Computed values

| crystal | symmetry | case | functional | remark | result |
|---|---|---|---|---|---|
| InAl5As3Bi3 | P3m1 | - | MACE-MPA-0 (machine-learned potential) | - | bulk modulus K 50 GPa |
| Cs2NiF5 | P4/mmm | - | LDA+U | - | largest on-site spin moment 2.180 μ_B |
| CoPt3GeSi3 | Pm | biaxial ε∥ = -2.4%, (010) plane | r²SCAN | - | cell volume per atom 14.2 A^3/atom |
| Mg2HgSSe2 | Cmc2_1 | - | HSE | - | ΔHf -1.05 eV per atom |
| MnFe3Ni12 | P4/mmm | ε_[110] = +0.5%, uniaxial | GGA-PBEsol | - | DOS near EF (about ±0.4 eV) 0.842 states/eV per atom; degree of spin polarisation around EF -38.54 %; largest on-site spin moment 3.223 μ_B; E_strain 0.236 meV/atom; tension-positive uniaxial stress 1.453 GPa |
| Ta6NbWC4N4 | Fmm2 | - | HSE | - | calculated E_gap 0.00 eV |
| PdSn | Pnma | ε = +1.6% along [010], all other strain components zero | SOGGA | - | DOS near EF (about ±0.2 eV) 0.259 states/eV per atom |
| In2Al3AsSb4 | Cm | - | GGA-PBEsol | - | reciprocal of the direction-averaged inverse hole effective mass 0.109 m₀ |
| HfSn2S2Te2Se2 | C2/m | - | rev-vdW-DF2 | - | Hf-site bond length averaged over the 6 nearest neighbours 2.758 Å |
| TiNbN2 | P4/mmm | biaxial ε∥ = +1.6%, (001) plane | GGA-PBEsol | doubtful | E_strain 11.00 meV/atom |
| TiCuSi | P6_3/mmc | - | HSE | - | elastic tensor component C33 221.7 GPa; elastic tensor component C44 93.18 GPa; Poisson's ratio (Hill) 0.262; polycrystalline longitudinal elastic wave velocity vl 6.976 km s⁻¹; vt (polycrystal) 3.964 km s⁻¹; θD^el 550.3 K |
| CoPSe (cobalt phosphoselenide) | P2_1/c | at a pressure of 6 GPa | GGA-PBEsol | - | cell volume per atom 13.9 A^3/atom |